Calculated properties

DFT (PBEsol) predicts that NaCrO2 (C2/m) (-1.5% biaxial strain in the (001) plane) has a total magnetic moment per atom of 0.0 μB/atom.
PBE+U gives AgAuNi2O4 (P63/mmc) a total magnetic moment per atom of 0.3 μB/atom.
DFT (PBE) gives LiAg3Rh2O6 (C2/m) (+3% uniaxial strain along [001]) (remark: doubtful: the smearing may have much effect on the result) a total magnetic moment per atom of 0.2 μB/atom.
r2SCAN meta-GGA predicts that Sr4Fe6WO16 (Fmm2) has a total magnetic moment per atom of 0.0 μB/atom.